Computed values

Compound; Symmetry; System; Method; Remark; Result
beta-Si3N4; -; Zn substituting for Si (Zn_Si), spin magnetic moments of 1 and 0 μB in charge states -1 and -2, respectively; HSE06 hybrid DFT; such values missed their lab check; "energy released on relaxing charge state -1 from the equilibrium geometry of charge state -2 to its own 0.73 eV; HR factor, q = -1, starting at the q = -2 geometry 10; effective mode energy in charge state -1, one-dimensional -1/-2 configuration coordinate 59 meV; energy released on relaxing charge state -2 from the equilibrium geometry of charge state -1 to its own 0.88 eV; HR factor, q = -2, starting at the q = -1 geometry 11; effective mode energy in charge state -2, one-dimensional -1/-2 configuration coordinate 69 meV"
4H-SiC; P63mc; interstitial Rh, net spin 0 μB at charge +3 and 1 μB at charge +2; DD-r2SCAN; such values missed their lab check; "energy released on relaxing charge state +3 from the equilibrium geometry of charge state +2 to its own 0.44 eV; HR factor, q = +3, starting at the q = +2 geometry 6.8; effective mode energy in charge state +3, one-dimensional +3/+2 configuration coordinate 59 meV; energy released on relaxing charge state +2 from the equilibrium geometry of charge state +3 to its own 0.41 eV; HR factor, q = +2, starting at the q = +3 geometry 6.5; effective mode energy in charge state +2, one-dimensional +3/+2 configuration coordinate 55 meV"
baddeleyite-type HfO2; -; Cd substituting for Hf (Cd_Hf), spin magnetic moments of 0 and 1 μB in charge states 0 and -1, respectively; HISS; "a lower electronic state was found; one charge is never the lowest (negative U); such values missed their lab check"; energy released on relaxing charge state 0 from the equilibrium geometry of charge state -1 to its own 3.15 eV
wurtzite AlN; P63mc; C on N's site, net spin 0 μB at charge +3 and 1 μB at charge +2; DD-r2SCAN; "one charge is never the lowest (negative U); a lower electronic state was found; the spin is unsure; such values missed their lab check"; "energy released on relaxing charge state +3 from the equilibrium geometry of charge state +2 to its own 1.40 eV; HR factor, q = +3, starting at the q = +2 geometry 27; effective mode energy in charge state +3, one-dimensional +3/+2 configuration coordinate 47 meV; energy released on relaxing charge state +2 from the equilibrium geometry of charge state +3 to its own 1.51 eV; HR factor, q = +2, starting at the q = +3 geometry 30; effective mode energy in charge state +2, one-dimensional +3/+2 configuration coordinate 47 meV"